Simulation summary

| formula | space group | case | method | remark | result |
|---|---|---|---|---|---|
| CaNi3Cu2 | P6/mmm | Co substituting for Ni, 1 in 18 | DFT-r2SCAN | - | mean density of states in a window of roughly ±0.4 eV centred on EF 0.806 states/eV per atom; spin polarisation in the vicinity of the Fermi level -32.90 %; maximum spin magnetic moment on a single atom 1.885 Bohr magnetons |
| CaO4Cl2 | - | neutral oxygen-site vacancy (V_O) in a sheet, simulation box of 28 atoms | HISS | doubtful | electron affinity χ 0.74 eV |